Simulation summary

formula; case; method; remark; log10 of the equilibrium site occupancy (fraction of sites) by the intact molecule at 400 °C, neglecting reactions
a-SiO2 slab with 4.1 surface OH per nm²; "WF6 adsorbed on a full inhibitor layer of (dimethylamino)trimethylsilane (bound by SiMe3(NMe2) + H* → SiC3H9* + C2H7N; 2.8 per nm²), less one molecule per cell,, supercell area 1.45 nm², p_gas = 10 Pa"; transition-state theory on rev-vdW-DF2//r2SCAN+rVV10; "not checked against measurements; one patch of a glass that a learned potential made; the slab has a lower form; with estimated vibrations"; -10.2